Calculated properties

- W₂K₂O₇ (P2₁/c), (010) surface plane, 13.7 Å thick film: HSE12s electron affinity χ 2.8 eV
- Ti3MoAl2 (P-3m1): LDA (remark: doubtful: it includes the strain energy of another functional's geometry) E_form -0.4 eV/atom
- Ag₃Au₂ (C2/m): PBEsol atomic volume 17 Å³ per atom
- Zn₄Mg₂S₅Te (Cm): HSE06 theoretical energy gap 2.1 eV
- CuSnBi (F-43m): PBEsol compression modulus 70 GPa
- ZnHg₃Cd₂Se₆ (P3m1), Liᵢ (q = 0), pure-element reservoirs, 36-atom supercell: HSE06 (remark: doubtful: it includes the strain energy of another functional's geometry) defect formation enthalpy ΔH_f -0.2 eV
- Sc3PdNi2 (P4/mmm), (110) surface, 8.9 Å film: PBEsol electronic density of states near the Fermi level (within about 0.2 eV) 0.666 states/eV per atom
- Sc2Co2Si (C2/c): PBEsol compression modulus 136 GPa
- ScY₂La₃Te₆ (C2/m), Te_Y (q = 0), pure-element reservoirs, 36-atom supercell: r2SCAN defect formation enthalpy ΔH_f 1.7 eV
- hexagonal Sb₂Te (P-3m1), Cd_Sb (site 3 of 3), 1 in every 24 substituted: rVV10 electronic density of states near the Fermi level (within about 0.4 eV) 0.274 states/eV per atom
- SnGaAu₄Sb₂ (I4/mmm), (100) surface plane, 8.4 Å thick film: LDA WF 4.8 eV
- BiCs₂F₆ (P-3m1), (10-10) surface plane, 5.6 Å thick film: r2SCAN (remark: doubtful: the average over energy may be far from the value at the Fermi level itself, and can even change the other way) electronic density of states near the Fermi level (within about 0.2 eV) 0.570 states/eV per atom